First-principles data

At the transition-state theory on r2SCAN+rVV10 level, the reaction Si-O + NH3 → Si-NH2 + H-O of one molecule with one Si-O bond in a-HfSiO4 (at one 1.62 Å bond picked as typical, with the attacked Si bonded to 4 O, and the leaving O to 2 Si at an angle of 133° to the bond) (remark: not checked against measurements; a learned potential made the glass; other bonds change too; may be several orders of magnitude too high; the search is unsure in glasses with a metal; a higher saddle may lie on the way; the search may have missed a lower form; no tunnelling or back reaction) shows a base-10 logarithm of the per-bond reaction rate in s⁻¹ under equilibrium with the gas phase (p = 1 bar, T = 25 °C) of -11.4.